DFT results

With r²SCAN, we obtain for AgAs2CaCu2 [#164] a nearest-neighbour Cu–As distance of 2.40 Å, a nearest-neighbour Cu–Ag distance of 2.76 Å and a nearest-neighbour Ca–As distance of 3.03 Å.